Calculations on intermetallic Pd2Zn in #164 with r²SCAN yield a ρλ along the worst axis of 18.6 ×10⁻¹⁶ Ω m². With r²SCAN, we obtain for TiNbB4 in P6/mmm a ρλ along the worst axis of 9.12 ×10⁻¹⁶ Ω m². Calculations on the zirconium zinc carbide Zr3ZnC2 in #194 with r²SCAN yield a ρλ along the worst axis of 50.7 ×10⁻¹⁶ Ω m². Calculations on intermetallic La2Cu4Al5 in #69 with r²SCAN yield a ρλ along the worst axis of 34.9 ×10⁻¹⁶ Ω m². With r²SCAN, we obtain for intermetallic Sc3Ni2Ga3 in #189 a ρλ along the worst axis of 25.8 ×10⁻¹⁶ Ω m². Calculations on Y6IrCu2 in Immm with r²SCAN yield a ρλ along the worst axis of 45.5 ×10⁻¹⁶ Ω m². With r²SCAN, we obtain for intermetallic Sc3ZnAl3 in #44 a ρλ along the worst axis of 27.2 ×10⁻¹⁶ Ω m² and a current spin polarization of 10 %. Calculations on intermetallic Hf8RhCu3 in #123 with r²SCAN yield a ρλ along the worst axis of 71.2 ×10⁻¹⁶ Ω m². Calculations on intermetallic Mg2Pd5Au2 in #12 with r²SCAN yield a ρλ along the worst axis of 17.7 ×10⁻¹⁶ Ω m². With r²SCAN, we obtain for intermetallic SrMg3In in #11 a ρλ along the worst axis of 30.5 ×10⁻¹⁶ Ω m². Calculations on intermetallic SrY3Ru in #51 with r²SCAN yield a ρλ along the worst axis of 45.1 ×10⁻¹⁶ Ω m² and a current spin polarization of 1 %. Calculations on Ca2RhAuN in P4/mmm with r²SCAN yield a ρλ along the worst axis of 39.4 ×10⁻¹⁶ Ω m². Calculations on CoIr5 in Amm2 with r²SCAN yield a ρλ along the worst axis of 15.9 ×10⁻¹⁶ Ω m². Calculations on the cobalt ruthenium phosphide CoRuP in #62 with r²SCAN yield a ρλ along the worst axis of 26.4 ×10⁻¹⁶ Ω m² and a current spin polarization of 46 %. Calculations on Cu5Au6Ge in Cmmm with r²SCAN yield a ρλ along the worst axis of 11.8 ×10⁻¹⁶ Ω m². Calculations on PtIrTe4 in P2/m with r2SCAN+rVV10 yield a ρλ along the worst axis of 37.7 ×10⁻¹⁶ Ω m². Calculations on intermetallic Pt2ZnIn in #139 with r²SCAN yield a ρλ along the worst axis of 16.3 ×10⁻¹⁶ Ω m². With r2SCAN+rVV10, we obtain for the barium platinum phosphide Ba12Pt5P in #12 a ρλ along the worst axis of 73.0 ×10⁻¹⁶ Ω m². Calculations on Y2ZrPd3Al3 in Amm2 with r²SCAN yield a ρλ along the worst axis of 33.0 ×10⁻¹⁶ Ω m². Calculations on intermetallic CrFePt2 in #119 with r²SCAN yield a ρλ along the worst axis of 16.9 ×10⁻¹⁶ Ω m² and a current spin polarization of 24 %. With r²SCAN, we obtain for intermetallic SrCoSn2 in #63 a ρλ along the worst axis of 71.4 ×10⁻¹⁶ Ω m². With r²SCAN, we obtain for intermetallic Y3Zn4Sn2 in #12 a ρλ along the worst axis of 54.1 ×10⁻¹⁶ Ω m². With r²SCAN, we obtain for intermetallic NdNiGa in #62 a ρλ along the worst axis of 22.7 ×10⁻¹⁶ Ω m². With r²SCAN, we obtain for La2Pd4ZnGe3 in P-4m2 a ρλ along the worst axis of 27.2 ×10⁻¹⁶ Ω m². With r²SCAN, we obtain for the zirconium tin nitride Zr3SnN2 in #194 a ρλ along the worst axis of 24.4 ×10⁻¹⁶ Ω m². With r²SCAN, we obtain for MoAlGe in P3212 a ρλ along the worst axis of 23.5 ×10⁻¹⁶ Ω m². With r²SCAN, we obtain for Sr2Mg3Au2 in C2/m a ρλ along the worst axis of 26.9 ×10⁻¹⁶ Ω m². With r2SCAN+rVV10, we obtain for La6SbAs2S3 in C2/m a ρλ along the worst axis of 27.0 ×10⁻¹⁶ Ω m². With r²SCAN, we obtain for intermetallic SrMgAu5 in #119 a ρλ along the worst axis of 17.7 ×10⁻¹⁶ Ω m². With r²SCAN, we obtain for HfZrCS in #186 a ρλ along the worst axis of 45.7 ×10⁻¹⁶ Ω m². With r²SCAN, we obtain for the cesium nickel plutonium sulfide CsNiPu2S4 in #63 a ρλ along the worst axis of 238 ×10⁻¹⁶ Ω m² and a current spin polarization of 100 %. With r²SCAN, we obtain for manganese tetraboride in #71 a ρλ along the worst axis of 90.6 ×10⁻¹⁶ Ω m².